First-principles data

Q: What does r²SCAN+rVV10 give for KGeP (P6₃mc)?
A: The volume is 25 Å3/atom.

Q: What does r²SCAN give for VMgLa₂O₆ (R-3)?
A: The volume is 12 Å3/atom.

Q: What does PBEsol give for Ir₃Si (I4/mcm)?
A: The volume is 14 Å3/atom.

Task: estimate the HSE06 result for Zn₂HgMgS₄ (I-4).
Answer: volume 22 Å3/atom